| formula | space group | case | method | remark | result |
|---|---|---|---|---|---|
| amorphous SiO2 with 4.1 OH per nm² | - | reaction [CHO2]* + MoO2Cl2 → Cl* + [CHO2]MoO2Cl at a full inhibitor layer of HCOOH (bound by HCOOH + OH* → CHO2* + H2O; 4.1 per nm²), 1.45 nm² cell | rev-vdW-DF2//r²SCAN+rVV10 | not checked against measurements; one patch of a glass that a learned potential made; the slab has a lower form | reaction energy from the separated reactants to the adsorbed products -0.09 eV; net reaction energy with reactants and products at infinite separation 0.36 eV |
| Ru(0001) with a 0.25 ML p(2×2) O overlayer in hcp hollow sites | - | reaction SiH3(NiPr2) → SiH3* + NiPr2* (dissociative adsorption), periodic surface cell, 1.01 nm² | RPBE//r²SCAN+rVV10 | not checked against measurements | binding energy before reaction (negative if bound) -0.14 eV |
| RuAl | Pm-3m | free-standing 0.95 nm diameter [100] nanowire, 16 atoms per repeat, as Al8Ru8 | PBEsol on rescaled r²SCAN geometries | this method missed its lab check on elements' work functions | work function 4.39 eV |
| reaction Me-amd* → CH3NC(CH2)NCH3* + H* on Si-terminated IrSi(011) (axes b < a < c) | - | Me-amd: N,N'-dimethylacetamidinate | optB88-vdW//rev-vdW-DF2 | the same calculation in rev-vdW-DF2 missed its lab check | forward activation barrier from the adsorbed reactant 1.25 eV |